Relaxed structures from a DFT study of interstitial B near the interface of amorphous Al2O3 on amorphous InGaZn4O7

They can include metastable forms and reference structures, such as a clean host or a free molecule. Learned potentials proposed many of the starting structures, and made any amorphous part.

A periodic cell (Al52BGa11In11O155Zn44, charge +3), relaxed in r2SCAN:
274
Lattice="11 0 0 0 11 0 0 0 25.5228" pbc="T T T"
O 2.193 0.348 0.012
Al 3.634 1.381 0.042
Zn 3.599 4.409 0.062
Zn 0.562 1.351 0.187
O 5.544 3.915 0.172
O 8.579 7.777 0.19
Zn 2.305 6.943 0.321
Al 10.689 4.608 0.368
Zn 10.537 7.924 0.449
Zn 5.105 8.664 0.383
Ga 6.66 0.517 0.522
O 7.014 9.748 0.599
In 7.57 5.839 0.653
O 3.222 8.844 0.789
Zn 8.634 2.329 1.415
O 6.02 7.215 1.436
O 2.999 5.61 1.455
O 3.965 1.896 1.709
O 10.429 1.568 1.827
O 6.892 1.371 2.14
O 7.768 3.998 2.055
O 0.86 7.615 2.11
In 7.743 8.461 2.13
O 10.845 4.488 2.163
In 5.727 3.193 2.252
Zn 4.479 6.522 2.373
Zn 1.353 5.721 2.564
O 8.7 6.617 2.6
Zn 2.367 8.871 2.595
Zn 10.667 10.895 2.741
Ga 3.056 0.946 3.015
O 9.532 9.357 2.994
O 1.663 10.672 3.001
Zn 0.329 2.777 3.163
O 4.888 4.864 3.303
Zn 10.463 7.654 3.506
In 8.943 4.81 3.628
O 3.788 7.894 3.626
O 6.951 9.582 3.682
Zn 6.323 0.605 3.846
O 2.147 2.386 3.833
O 4.39 10.967 3.821
O 5.469 2.479 4.39
O 1.941 5.443 4.442
Zn 5.234 8.98 4.4
In 3.436 3.834 4.593
Ga 8.658 9.997 4.635
O 10.187 3.356 4.715
O 10.296 0.164 4.789
Zn 5.759 5.735 4.803
O 0.953 8.393 4.855
Zn 1.103 10.347 4.977
O 9.944 6.333 5.058
Zn 2.613 7.263 5.064
O 7.568 4.987 5.282
O 7.654 0.398 5.404
O 6.377 7.371 5.534
Zn 4.285 0.523 5.685
In 0.362 4.824 5.729
Zn 9.394 1.548 5.891
Ga 8.154 6.854 5.89
O 8.925 8.661 5.899
In 6.436 3.225 6.14
O 4.627 4.647 6.058
O 2.413 0.166 6.176
O 4.984 9.712 6.22
O 1.771 3.511 6.638
In 10.808 7.993 6.576
Zn 1.406 1.602 6.822
O 3.249 7.631 6.853
Zn 6.607 10.687 6.908
O 5.393 1.399 7.072
O 8.179 2.454 7.139
Zn 5.292 8.023 7.12
O 0.538 6.147 7.427
Zn 2.86 9.548 7.359
O 10.677 1.409 7.598
O 8.651 6.807 7.745
O 0.881 9.268 7.763
Zn 4.589 5.021 7.939
O 6.175 3.968 8.202
Zn 2.264 6.783 8.249
Zn 4.166 1.138 8.542
Zn 9.656 2.824 8.5
Ga 1.881 3.707 8.478
O 5.551 6.664 8.47
O 6.71 9.548 8.482
Zn 0.078 10.787 8.608
Zn 6.9 2.238 8.682
Zn 7.246 5.567 8.679
O 2.513 2.038 8.938
Zn 10.2 5.725 8.885
O 3.826 10.231 8.977
O 3.032 5.002 9.09
In 8.335 8.414 9.123
O 8.735 4.471 9.259
O 0.307 3.948 9.372
O 9.443 10.109 9.619
O 5.617 1.413 9.938
O 2.432 7.458 10.008
Zn 5.614 10.262 10.048
O 8.47 2.049 10.098
Zn 5.572 7.46 10.15
O 10.355 7.101 10.27
O 1.083 10.868 10.315
O 7.46 7.048 10.48
Ga 8.417 0.308 10.662
In 2.76 9.475 10.656
Ga 8.305 3.764 10.94
In 2.142 1.569 10.974
Zn 3.078 4.92 11.06
Ga 0.987 7.157 11.088
Zn 0.244 4.226 11.315
O 4.724 8.677 11.256
Zn 10.662 9.819 11.304
Ga 5.384 2.483 11.397
O 7.047 10.37 11.363
O 6.54 3.959 11.462
O 3.67 3.179 11.588
O 3.482 0.174 11.792
O 9.504 4.854 11.823
Zn 8.929 6.891 11.826
O 1.199 8.726 12.021
O 0.647 2.497 12.101
O 1.518 5.606 12.07
O 9.53 0.244 12.15
O 9.418 8.649 12.599
Ga 10.143 1.725 12.954
Zn 6.502 5.182 13.001
Zn 5.207 8.109 12.973
Zn 7.924 9.806 13.026
O 5.623 1.577 13.103
O 8.618 2.757 13.21
Al 4.125 0.443 13.373
O 4.914 6.224 13.407
O 8.08 6.138 13.67
Zn 0.044 8.672 13.651
Zn 9.422 4.701 13.8
Al 1.442 5.706 14.032
Zn 4.356 3.172 14.083
O 3.196 1.633 14.195
Ga 7.165 2.158 14.221
Zn 1.499 2.492 14.202
O 3.082 4.768 14.221
O 0.08 6.85 14.203
O 2.876 7.149 14.188
O 6.678 8.542 14.155
O 0.244 4.188 14.29
O 4.3 9.833 14.296
O 0.047 1.222 14.42
B 3.871 6.079 14.38
O 6.271 3.867 14.456
O 7.239 10.976 14.611
O 1.327 9.654 14.784
Al 7.699 7.296 14.979
Al 2.854 8.78 14.967
Al 5.891 9.895 15.288
Al 0.39 10.975 15.559
O 4.278 5.879 15.845
O 8.002 1.988 15.927
O 9.131 7.819 15.914
O 1.393 5.686 16.018
Al 10.846 6.845 15.967
O 9.72 10.394 15.955
Al 8.223 0.272 16.08
O 1.845 3.152 16.11
Al 0.261 4.193 16.146
Al 5.999 4.739 16.079
O 4.63 3.371 16.242
Al 3.06 4.422 16.224
O 6.784 6.394 16.172
O 9.881 5.405 16.392
O 5.322 0.24 16.54
O 3.162 8.338 16.632
O 6.458 8.998 16.71
O 0.936 0.505 17.047
O 7.373 4.154 17.105
O 0.334 8.215 17.075
Al 9.752 9.014 17.052
Al 4.747 1.829 17.169
O 10.677 3.026 17.284
Al 1.436 2.083 17.528
Al 3.563 6.622 17.508
Al 7.752 2.484 17.64
Al 8.56 5.36 17.566
O 7.706 0.122 17.783
Al 6.474 7.529 17.804
O 3.208 1.571 17.927
O 3.13 4.872 17.924
Al 1.881 8.687 17.898
Al 6.064 10.318 18.027
O 6.078 2.354 18.286
O 5.109 6.539 18.384
O 7.831 6.651 18.53
O 2.45 7.259 18.692
O 9.465 9.511 18.703
O 8.966 1.998 18.868
O 2.221 10.08 18.866
O 1.313 2.969 19.086
Al 10.384 3.197 19.073
O 9.252 4.63 19.069
O 5.934 8.85 19.064
O 5.064 0.184 19.345
Al 9.004 0.243 19.275
Al 3.288 0.43 19.267
Al 2.578 4.251 19.512
Al 5.734 3.168 19.808
O 3.972 3.175 20.12
O 6.51 4.745 20.058
O 1.164 5.345 20.085
Al 5.241 5.985 20.094
O 0.722 8.462 20.137
Al 9.994 8.569 20.095
Al 8.246 5.651 20.163
O 10.678 0.32 20.272
Al 2.021 7.01 20.384
O 9.331 7.055 20.469
Al 1.191 10.191 20.457
O 3.61 5.633 20.635
Al 5.021 8.704 20.595
O 7.777 10.952 20.555
O 2.441 0.474 20.823
Al 6.102 0.414 20.907
O 10.549 3.082 20.93
O 3.297 8.393 21.008
O 5.899 2.129 21.204
O 5.867 7.224 21.19
Al 0.626 4.381 21.436
Al 10.761 1.492 21.692
O 9.507 9.248 21.656
O 5.313 10.033 21.677
Al 4.202 2.693 21.889
O 8.427 5.567 22.025
O 2.251 3.786 22.072
O 1.851 6.667 22.166
Al 9.037 7.328 22.207
Al 8.415 10.553 22.244
O 0.945 10.114 22.378
O 9.25 1.189 22.542
Al 3.318 5.387 22.54
Al 2.352 0.361 22.615
O 3.962 1.187 22.8
O 4.734 4.142 22.826
Al 2.982 8.121 22.781
O 6.847 0.369 22.998
O 1.072 1.669 22.963
O 10.838 4.818 22.984
O 7.648 7.961 23.027
Al 5.987 7.266 23.102
O 4.225 6.884 23.177
Al 8.993 4.597 23.349
O 10.45 7.532 23.279
O 7.572 3.422 23.403
Al 10.619 9.354 23.405
Al 5.077 10.603 23.41
O 3.262 9.884 23.513
Al 7.905 1.706 23.568
Al 0.823 6.388 23.674
Al 1.652 3.316 23.807
O 8.969 9.993 23.912
Al 6.062 4.253 24.003
O 2.306 5.14 24.118
O 5.771 8.911 24.103
O 6.543 5.918 24.217
O 1.933 7.906 24.241
Al 7.719 8.918 24.572
O 3.038 2.773 24.767
Al 2.128 9.598 25.04
O 5.064 0.441 25.103
O 0.415 3.192 25.144
O 9.091 4.762 25.132
O 0.302 9.58 25.119
O 8.02 1.506 25.29
O 0.357 6.171 25.445

A periodic cell (Al52BGa11In11O155Zn44, charge +2, net moment 1 μB), relaxed in r2SCAN:
274
Lattice="11 0 0 0 11 0 0 0 25.5228" pbc="T T T"
Al 3.625 1.38 0.035
Zn 3.585 4.413 0.062
Zn 0.553 1.353 0.192
O 5.529 3.909 0.167
O 8.57 7.775 0.178
Al 10.68 4.603 0.366
Zn 2.263 6.967 0.363
Zn 5.094 8.655 0.385
Ga 6.647 0.512 0.522
Zn 10.52 7.92 0.462
O 7.007 9.743 0.594
In 7.564 5.83 0.663
O 3.212 8.857 0.788
Zn 8.622 2.318 1.422
O 6.006 7.212 1.429
O 2.99 5.611 1.45
O 3.951 1.889 1.701
O 10.419 1.558 1.817
O 6.878 1.365 2.135
O 7.755 3.984 2.052
O 0.868 7.606 2.101
In 7.738 8.45 2.128
O 10.842 4.478 2.156
In 5.711 3.189 2.26
Zn 4.473 6.512 2.381
Zn 1.351 5.7 2.581
O 8.676 6.592 2.562
Zn 2.375 8.871 2.61
Zn 10.669 10.884 2.734
Ga 3.055 0.944 3.021
O 9.538 9.339 2.978
O 1.662 10.669 2.986
Zn 0.321 2.767 3.165
O 4.875 4.856 3.31
Zn 10.482 7.656 3.519
In 8.936 4.803 3.626
O 3.789 7.89 3.627
O 6.957 9.582 3.673
Zn 6.322 0.602 3.849
O 2.138 2.377 3.837
O 4.392 10.957 3.81
O 5.458 2.469 4.394
O 1.938 5.442 4.45
Zn 5.239 8.976 4.404
In 3.425 3.827 4.624
Ga 8.663 9.998 4.625
O 10.18 3.343 4.712
O 10.3 0.159 4.771
Zn 5.754 5.737 4.807
O 0.959 8.392 4.854
O 9.939 6.332 5.028
Zn 1.108 10.345 4.976
Zn 2.617 7.257 5.076
O 7.564 4.989 5.278
O 7.662 0.402 5.392
O 6.379 7.38 5.522
Zn 4.296 0.535 5.677
In 0.352 4.822 5.74
Zn 9.399 1.562 5.868
Ga 8.159 6.86 5.879
O 8.933 8.665 5.887
In 6.44 3.228 6.14
O 4.639 4.651 6.067
O 2.425 0.172 6.159
O 4.995 9.723 6.216
O 1.804 3.518 6.634
In 10.814 8.012 6.589
Zn 1.4 1.62 6.754
O 3.265 7.64 6.855
Zn 6.621 10.696 6.907
O 5.406 1.402 7.073
O 8.188 2.454 7.132
Zn 5.307 8.033 7.123
O 0.549 6.165 7.423
Zn 2.875 9.559 7.355
O 10.694 1.417 7.575
O 8.657 6.811 7.731
O 0.9 9.292 7.758
Zn 4.596 5.016 7.951
O 6.184 3.964 8.211
Zn 2.281 6.783 8.25
Zn 4.174 1.144 8.539
Zn 9.673 2.837 8.475
Ga 1.897 3.705 8.482
O 5.561 6.666 8.466
O 6.718 9.545 8.474
Zn 0.093 10.808 8.605
Zn 6.914 2.228 8.672
Zn 7.255 5.572 8.652
Zn 10.22 5.737 8.877
O 2.555 2.065 8.993
O 3.838 10.239 8.977
O 3.041 5.007 9.106
In 8.346 8.415 9.12
O 8.751 4.488 9.235
O 0.316 3.945 9.367
O 9.456 10.118 9.618
O 5.632 1.411 9.937
O 2.443 7.47 10.009
Zn 5.63 10.255 10.04
O 8.491 2.06 10.091
Zn 5.577 7.442 10.159
O 10.366 7.105 10.276
O 1.089 10.877 10.319
O 7.469 7.053 10.49
Ga 8.431 0.318 10.658
In 2.768 9.486 10.654
Ga 8.324 3.785 10.905
In 2.144 1.574 10.996
Zn 3.12 4.942 11.075
Ga 1.002 7.158 11.091
Zn 0.268 4.233 11.307
O 4.733 8.683 11.252
Zn 10.666 9.82 11.297
Ga 5.423 2.479 11.392
O 7.059 10.381 11.36
O 6.57 3.959 11.461
O 3.735 3.221 11.698
O 3.481 0.18 11.812
O 9.52 4.849 11.82
Zn 8.942 6.894 11.825
O 1.205 8.731 12.025
O 0.661 2.511 12.131
O 1.529 5.613 12.085
O 9.539 0.252 12.153
O 9.419 8.654 12.606
Ga 10.146 1.731 12.963
Zn 6.509 5.191 12.986
Zn 5.209 8.103 12.963
Zn 7.923 9.808 13.021
O 5.644 1.561 13.103
O 8.629 2.76 13.251
Al 4.136 0.452 13.388
O 4.912 6.223 13.419
Zn 0.049 8.683 13.647
O 8.087 6.133 13.675
Zn 9.416 4.679 13.791
Zn 4.322 3.219 13.933
Al 1.433 5.715 14.038
O 3.217 1.647 14.219
Ga 7.15 2.171 14.224
Zn 1.506 2.491 14.211
O 3.07 4.782 14.243
O 0.08 6.866 14.213
O 2.878 7.16 14.197
O 6.672 8.529 14.159
O 0.243 4.199 14.304
O 4.299 9.837 14.306
O 0.05 1.226 14.432
O 6.247 3.873 14.439
B 3.867 6.09 14.392
O 7.238 10.955 14.62
O 1.328 9.661 14.796
Al 7.699 7.289 14.978
Al 2.856 8.789 14.971
Al 5.89 9.884 15.287
Al 0.389 10.978 15.568
O 7.977 1.981 15.934
O 4.278 5.887 15.854
O 9.121 7.823 15.924
O 1.385 5.702 16.032
Al 10.843 6.85 15.973
O 9.718 10.401 15.965
Al 8.213 0.268 16.081
O 1.842 3.158 16.117
Al 5.989 4.729 16.067
Al 0.262 4.206 16.154
Al 3.08 4.405 16.221
O 6.79 6.384 16.178
O 4.639 3.377 16.252
O 9.877 5.414 16.407
O 5.319 0.234 16.544
O 3.158 8.342 16.637
O 6.438 8.988 16.715
O 0.929 0.508 17.059
O 7.364 4.15 17.102
O 0.327 8.223 17.081
Al 9.745 9.018 17.055
Al 4.742 1.83 17.155
O 10.674 3.032 17.285
Al 1.433 2.087 17.53
Al 3.548 6.616 17.504
Al 7.742 2.486 17.641
Al 8.542 5.364 17.561
O 7.701 0.104 17.786
Al 6.461 7.523 17.805
O 3.207 1.571 17.925
O 3.121 4.867 17.924
Al 1.877 8.688 17.897
Al 6.054 10.313 18.028
O 6.073 2.342 18.29
O 5.093 6.542 18.388
O 7.814 6.646 18.54
O 2.437 7.256 18.69
O 9.461 9.506 18.708
O 8.96 1.991 18.862
O 2.216 10.078 18.869
O 1.306 2.966 19.091
Al 10.373 3.196 19.069
O 9.235 4.624 19.066
O 5.932 8.847 19.069
Al 8.994 0.237 19.272
Al 3.281 0.43 19.266
O 5.055 0.176 19.352
Al 2.57 4.249 19.512
Al 5.723 3.16 19.805
O 3.962 3.168 20.119
O 6.497 4.738 20.056
O 1.153 5.344 20.083
Al 5.23 5.98 20.093
O 0.717 8.461 20.144
Al 9.99 8.563 20.096
Al 8.235 5.648 20.161
O 10.67 0.319 20.271
Al 2.013 7.008 20.383
O 9.33 7.047 20.469
Al 1.183 10.191 20.459
O 3.6 5.628 20.632
Al 5.016 8.698 20.595
O 7.769 10.951 20.555
O 2.434 0.471 20.824
Al 6.094 0.408 20.91
O 10.535 3.082 20.926
O 3.292 8.386 21.007
O 5.89 2.125 21.203
O 5.86 7.216 21.189
Al 0.615 4.379 21.433
Al 10.75 1.492 21.689
O 9.498 9.245 21.653
O 5.307 10.025 21.678
Al 4.194 2.689 21.889
O 8.413 5.565 22.022
O 2.241 3.783 22.063
O 1.844 6.665 22.164
Al 9.03 7.324 22.206
Al 8.408 10.55 22.242
O 0.934 10.114 22.381
O 9.24 1.188 22.54
Al 3.308 5.381 22.538
Al 2.341 0.359 22.619
O 3.954 1.182 22.797
O 4.725 4.138 22.821
Al 2.978 8.112 22.783
O 6.839 0.365 22.993
O 1.062 1.671 22.953
O 10.825 4.817 22.977
O 7.64 7.961 23.021
Al 5.981 7.259 23.102
O 4.22 6.875 23.172
Al 8.98 4.595 23.348
O 10.445 7.528 23.272
O 7.561 3.417 23.398
Al 10.611 9.348 23.409
Al 5.068 10.594 23.41
O 3.255 9.875 23.505
Al 7.895 1.703 23.568
Al 0.82 6.385 23.677
Al 1.644 3.315 23.803
O 8.961 9.99 23.909
Al 6.051 4.25 24.005
O 2.291 5.132 24.109
O 5.76 8.903 24.101
O 6.54 5.913 24.212
O 1.931 7.897 24.244
Al 7.71 8.915 24.57
O 3.034 2.774 24.758
Al 2.119 9.595 25.036
O 5.053 0.436 25.096
O 0.407 3.191 25.135
O 9.082 4.755 25.127
O 0.293 9.568 25.118
O 8.007 1.5 25.287
O 0.341 6.168 25.441
O 2.18 0.352 25.497

A periodic cell (Al52BGa11In11O155Zn44, charge +1), relaxed in r2SCAN:
274
Lattice="11 0 0 0 11 0 0 0 25.5228" pbc="T T T"
Al 3.638 1.362 0.044
Zn 3.575 4.403 0.054
Zn 0.562 1.34 0.194
O 5.532 3.916 0.181
O 8.564 7.751 0.171
Al 10.691 4.579 0.356
Zn 2.247 6.989 0.403
Zn 10.515 7.903 0.441
Zn 5.096 8.648 0.386
Ga 6.66 0.504 0.526
O 7.013 9.734 0.583
In 7.564 5.819 0.673
O 3.219 8.86 0.801
Zn 8.621 2.317 1.424
O 2.985 5.601 1.442
O 6.01 7.203 1.431
O 3.949 1.881 1.705
O 10.422 1.557 1.816
O 6.879 1.373 2.129
O 7.75 3.986 2.061
O 10.84 4.468 2.147
O 0.876 7.603 2.081
In 7.742 8.453 2.122
In 5.698 3.192 2.271
Zn 4.459 6.52 2.372
Zn 1.342 5.693 2.57
O 8.688 6.599 2.563
Zn 2.356 8.905 2.625
Zn 10.699 10.89 2.77
O 9.534 9.356 2.95
Ga 3.039 0.952 3.042
O 1.657 10.682 3.023
Zn 0.311 2.765 3.164
O 4.849 4.865 3.301
Zn 10.466 7.666 3.494
In 8.921 4.809 3.633
O 3.787 7.91 3.603
O 6.95 9.609 3.638
O 2.138 2.421 3.797
O 4.391 10.979 3.811
Zn 6.302 0.629 3.852
O 5.466 2.504 4.382
O 1.93 5.46 4.435
Zn 5.252 8.975 4.397
In 3.406 3.837 4.636
Ga 8.64 10.022 4.597
O 10.163 3.35 4.7
O 10.269 0.172 4.772
Zn 5.72 5.742 4.797
O 0.904 8.373 4.814
O 9.926 6.309 5.018
Zn 2.584 7.298 5.033
Zn 1.015 10.322 5.155
O 7.538 5.002 5.268
O 7.665 0.45 5.356
O 6.335 7.388 5.487
Zn 4.288 0.526 5.692
In 0.344 4.822 5.717
O 8.886 8.646 5.807
Zn 9.397 1.585 5.894
Ga 8.097 6.858 5.876
O 2.427 0.236 6.147
O 4.622 4.661 6.063
In 6.418 3.245 6.171
O 5.082 9.772 6.176
O 1.781 3.563 6.615
In 10.732 7.952 6.553
O 3.231 7.751 6.785
Zn 6.651 10.795 6.906
O 5.383 1.46 7.045
Zn 1.468 1.634 6.95
Zn 5.301 8.138 7.142
O 8.158 2.468 7.153
O 0.524 6.158 7.4
O 0.74 9.504 7.426
Zn 2.774 9.608 7.396
O 10.665 1.492 7.574
O 8.679 6.838 7.697
Zn 4.63 5.116 7.935
Zn 2.306 6.788 8.138
O 6.179 4.025 8.227
O 5.566 6.768 8.424
O 6.771 9.658 8.45
Zn 4.186 1.196 8.549
Zn 9.64 2.861 8.534
Ga 1.892 3.811 8.469
Zn 0.014 10.845 8.589
Zn 6.915 2.308 8.749
O 2.488 2.098 8.835
Zn 7.233 5.632 8.798
Zn 10.155 5.71 8.869
O 3.79 10.316 8.908
O 3.033 5.119 9.027
In 8.324 8.448 9.115
O 8.702 4.465 9.325
O 0.321 4.003 9.385
O 9.475 10.109 9.635
O 2.247 7.762 9.745
O 5.624 1.401 9.936
Zn 5.647 10.239 10.036
O 8.496 2.046 10.104
O 10.277 7.131 10.195
O 1.078 10.94 10.242
Zn 5.474 7.331 10.261
O 7.467 7.069 10.397
Ga 8.469 0.319 10.702
In 2.786 9.588 10.664
In 2.082 1.679 10.909
Ga 0.945 7.265 10.894
Ga 8.273 3.727 11.047
Zn 3.448 5.07 11.023
O 4.721 8.876 11.198
Zn 0.277 4.357 11.344
Zn 10.709 9.859 11.312
Ga 5.334 2.478 11.393
O 3.61 3.166 11.405
O 7.094 10.385 11.354
O 6.517 3.888 11.546
O 4.82 6.185 11.667
O 3.329 0.281 11.836
O 9.498 4.881 11.848
Zn 8.824 6.846 11.812
O 1.602 5.77 11.907
O 1.126 8.725 12.005
O 9.631 0.233 12.143
O 0.625 2.604 12.118
O 9.337 8.545 12.689
Zn 4.851 7.824 12.869
Ga 10.15 1.747 12.96
Zn 7.756 9.625 12.988
O 5.542 1.567 13.123
O 8.546 2.657 13.071
Zn 6.01 5.303 13.062
Al 3.99 0.567 13.398
O 7.866 6.095 13.628
Al 1.953 6.248 13.626
Zn 10.956 8.601 13.704
Zn 9.174 4.668 13.784
O 3.118 7.572 13.845
Zn 1.391 2.683 14.144
O 6.401 8.447 14.068
O 3.085 1.83 14.174
Ga 7.174 2.041 14.188
Zn 4.482 3.138 14.185
O 3.053 4.888 14.187
O 0.046 1.272 14.436
O 0.479 6.842 14.368
O 4.202 10.082 14.378
O 6.4 3.739 14.539
O 10.825 4.021 14.456
B 4.283 5.586 14.497
O 7.221 10.858 14.584
O 1.263 9.699 14.753
Al 7.565 7.303 14.924
Al 2.862 8.963 14.922
Al 5.799 9.864 15.227
Al 0.354 0.002 15.543
O 7.984 1.861 15.905
O 4.407 5.667 15.883
O 8.945 7.868 15.867
O 9.737 10.383 15.984
Al 8.171 0.149 16.083
Al 6.138 4.705 16.072
Al 0.432 6.72 16.13
O 4.553 3.275 16.231
Al 10.896 3.933 16.183
O 6.739 6.407 16.182
O 1.596 3.24 16.262
O 1.976 5.935 16.349
Al 2.986 4.369 16.36
O 5.379 0.243 16.561
O 3.159 8.414 16.568
O 10.25 5.546 16.708
O 6.319 8.953 16.665
O 0.962 0.537 17.019
O 7.59 4.233 17.018
Al 9.742 8.918 16.989
O 0.386 8.239 17.07
Al 4.891 1.818 17.203
O 9.995 2.997 17.295
Al 8.104 2.596 17.548
Al 3.426 6.526 17.465
Al 1.647 1.979 17.569
Al 8.731 5.424 17.652
Al 6.432 7.473 17.739
O 7.751 10.931 17.798
Al 1.95 8.731 17.859
O 3.321 1.551 17.983
Al 6.078 10.251 17.991
O 3.257 4.715 18.069
O 6.249 2.428 18.21
O 5.032 6.546 18.35
O 7.808 6.637 18.552
O 2.456 7.291 18.697
O 9.548 9.428 18.689
O 2.253 10.095 18.878
O 1.172 2.953 18.959
O 8.891 1.889 19.056
Al 10.283 3.102 19.149
O 5.937 8.816 19.059
O 9.223 4.601 19.195
Al 8.985 0.125 19.26
O 5.143 0.193 19.339
Al 3.374 0.388 19.321
Al 2.585 4.191 19.61
Al 5.805 3.121 19.756
Al 5.2 5.959 20.032
O 6.479 4.732 20.055
O 1.159 5.325 20.074
Al 10.036 8.524 20.102
O 4.009 3.074 20.165
Al 8.177 5.66 20.199
O 0.758 8.438 20.197
O 10.719 0.268 20.294
Al 2.023 7 20.378
O 9.343 7.022 20.49
Al 1.218 10.167 20.477
Al 5.049 8.657 20.586
O 7.808 10.81 20.582
O 3.604 5.579 20.651
O 2.487 0.439 20.848
Al 6.166 0.353 20.894
O 10.572 3.042 20.97
O 3.326 8.356 21.017
O 6.008 2.087 21.176
O 5.87 7.164 21.17
Al 0.571 4.413 21.441
Al 10.78 1.443 21.704
O 9.564 9.207 21.681
O 5.325 10 21.665
Al 4.365 2.614 21.891
O 2.186 3.806 22.031
O 8.374 5.577 22.055
O 1.851 6.651 22.166
Al 9.051 7.318 22.221
Al 8.442 10.494 22.26
O 0.977 10.095 22.41
Al 3.309 5.341 22.525
Al 2.386 0.336 22.636
O 9.266 1.143 22.552
O 4.021 1.144 22.799
O 4.742 4.09 22.833
Al 3.001 8.079 22.786
O 6.865 0.326 23.005
O 1.106 1.639 22.96
O 10.786 4.844 22.98
O 7.642 7.974 22.997
Al 5.996 7.226 23.082
O 4.237 6.83 23.17
O 10.456 7.508 23.309
O 7.566 3.391 23.408
Al 8.961 4.599 23.363
Al 10.64 9.326 23.411
Al 5.098 10.564 23.406
O 3.287 9.851 23.514
Al 7.919 1.674 23.565
Al 0.837 6.365 23.686
Al 1.672 3.281 23.777
O 8.986 9.959 23.929
Al 6.061 4.234 24.02
O 2.296 5.097 24.099
O 5.767 8.871 24.102
O 6.565 5.896 24.211
O 1.958 7.873 24.252
Al 7.711 8.898 24.567
O 3.06 2.75 24.745
Al 2.136 9.581 25.032
O 5.066 0.415 25.104
O 0.422 3.173 25.112
O 9.08 4.731 25.145
O 0.315 9.546 25.124
O 8.024 1.485 25.289
O 0.353 6.146 25.445
O 2.19 0.34 25.487
